First-principles data

| crystal | case | method | remark | result |
|---|---|---|---|---|
| adsorbed CH2CH2I on Ru(0001) with preadsorbed F at 11.8 atoms/nm² | in-plane cell area 1.02 nm² | rev-vdW-DF2 | this method missed its lab check on clean surfaces | formation energy (gas-phase references: CH4, HI, H2) 1.61 eV |
| CHCHCCO adsorbate on Rh(100) | - | RPBE//rev-vdW-DF2 | the same calculation in rev-vdW-DF2 missed its lab check | formation energy (gas-phase references: CH4, H2O, H2) 5.74 eV |
| SiH2Cl on Si-terminated CoSi2(111) with 0.7 iPr-DAD nm⁻² preadsorbed | 1.49 nm² cell, iPr-dad: 1,4-diisopropyl-1,4-diazabutadiene | RPBE//rev-vdW-DF2 | the same calculation in rev-vdW-DF2 missed its lab check on clean surfaces | formation energy (gas-phase references: SiH4, HCl, H2) -1.17 eV |
| CH3CHOH* on hfac-precovered Ir(111) (1.9 hfac/nm²) | 1.61 nm² cell, hfac: hexafluoroacetylacetonate | RPBE//rev-vdW-DF2 | the same calculation in rev-vdW-DF2 missed its lab check on clean surfaces | formation energy (gas-phase references: CH4, H2O, H2) 3.01 eV |